Computed values

1. Pt4LaGe12 (Im-3, #204), r²SCAN geometry: LAK + Boltzmann transport with a constant mean free path (remark: not checked against measurements) orbital magnetoresistance with the field perpendicular to the current (three-axis average, field × mean free path = 100 T nm) 5.9 %, orbital magnetoresistance with the field perpendicular to the current (three-axis average, field × mean free path = 1000 T nm) 120 %, relative resistivity change from orbital motion in a longitudinal magnetic field, averaged over three axes at Bℓ = 100 T nm 3.2 %, relative resistivity change from orbital motion in a longitudinal magnetic field, averaged over three axes at Bℓ = 1000 T nm 41 %
2. Pt3Bi2Se2 (I213), r2SCAN structure: r2SCAN + Boltzmann transport with a constant mean free path (remark: not checked against measurements) orbital magnetoresistance with the field perpendicular to the current (three-axis average, field × mean free path = 100 T nm) 1.2 %, orbital magnetoresistance with the field perpendicular to the current (three-axis average, field × mean free path = 1000 T nm) 56 %, relative resistivity change from orbital motion in a longitudinal magnetic field, averaged over three axes at Bℓ = 100 T nm 0.63 %, relative resistivity change from orbital motion in a longitudinal magnetic field, averaged over three axes at Bℓ = 1000 T nm 19 %
3. Hg3Sr (P6_3/mmc, #194), r²SCAN geometry: HSE06 + Boltzmann transport with a constant mean free path (remark: not checked against measurements) orbital magnetoresistance with the field perpendicular to the current (three-axis average, field × mean free path = 100 T nm) 5.1 %, orbital magnetoresistance with the field perpendicular to the current (three-axis average, field × mean free path = 1000 T nm) 85 %, relative resistivity change from orbital motion in a longitudinal magnetic field, averaged over three axes at Bℓ = 100 T nm 2.8 %, relative resistivity change from orbital motion in a longitudinal magnetic field, averaged over three axes at Bℓ = 1000 T nm 38 %
4. Rh3LuC (Pm-3m, #221), r²SCAN geometry: r2SCAN + Boltzmann transport with a constant mean free path (remark: not checked against measurements) orbital magnetoresistance with the field perpendicular to the current (three-axis average, field × mean free path = 100 T nm) 1.3 %, orbital magnetoresistance with the field perpendicular to the current (three-axis average, field × mean free path = 1000 T nm) 72 %, relative resistivity change from orbital motion in a longitudinal magnetic field, averaged over three axes at Bℓ = 100 T nm 0.16 %, relative resistivity change from orbital motion in a longitudinal magnetic field, averaged over three axes at Bℓ = 1000 T nm 1.6 %
5. PbPdCa (Pnma, #62), r²SCAN geometry, b < a < c setting: HSE06 + Boltzmann transport with a constant mean free path (remark: not checked against measurements) orbital magnetoresistance with the field perpendicular to the current (three-axis average, field × mean free path = 100 T nm) 2.2 %, orbital magnetoresistance with the field perpendicular to the current (three-axis average, field × mean free path = 1000 T nm) 45 %, relative resistivity change from orbital motion in a longitudinal magnetic field, averaged over three axes at Bℓ = 100 T nm 0.72 %, relative resistivity change from orbital motion in a longitudinal magnetic field, averaged over three axes at Bℓ = 1000 T nm 14 %
6. Rh2CaSi2 (I4/mmm, #139), r²SCAN geometry: LAK + Boltzmann transport with a constant mean free path (remark: not checked against measurements) orbital magnetoresistance with the field perpendicular to the current (three-axis average, field × mean free path = 100 T nm) 0.44 %, orbital magnetoresistance with the field perpendicular to the current (three-axis average, field × mean free path = 1000 T nm) 15 %, relative resistivity change from orbital motion in a longitudinal magnetic field, averaged over three axes at Bℓ = 100 T nm 0.15 %, relative resistivity change from orbital motion in a longitudinal magnetic field, averaged over three axes at Bℓ = 1000 T nm 7.8 %
7. BiAuCa (P6_3mc, #186), r²SCAN geometry: LAK + Boltzmann transport with a constant mean free path (remark: not checked against measurements; without dispersion, so weakly bound layers or chains may lie too far apart; its Fermi surface is small, so slight doping could change this greatly) orbital magnetoresistance with the field perpendicular to the current (three-axis average, field × mean free path = 100 T nm) 7.0 %, orbital magnetoresistance with the field perpendicular to the current (three-axis average, field × mean free path = 1000 T nm) 180 %, relative resistivity change from orbital motion in a longitudinal magnetic field, averaged over three axes at Bℓ = 100 T nm 2.9 %, relative resistivity change from orbital motion in a longitudinal magnetic field, averaged over three axes at Bℓ = 1000 T nm 25 %
8. Mn5Si3-type Zr5Si3 (P63/mcm), r2SCAN structure: LAK + Boltzmann transport with a constant mean free path (remark: not checked against measurements) orbital magnetoresistance with the field perpendicular to the current (three-axis average, field × mean free path = 100 T nm) 1.5 %, orbital magnetoresistance with the field perpendicular to the current (three-axis average, field × mean free path = 1000 T nm) 35 %, relative resistivity change from orbital motion in a longitudinal magnetic field, averaged over three axes at Bℓ = 100 T nm 0.48 %, relative resistivity change from orbital motion in a longitudinal magnetic field, averaged over three axes at Bℓ = 1000 T nm 9.2 %